r2SCAN+rVV10 gives C₁₀H₉N₃O₂S₂ (P-1) an E above hull of 275 meV per atom, a cohesive energy of the solid of 4.88 eV per atom and a D_calc of 1.61 g/cm^3.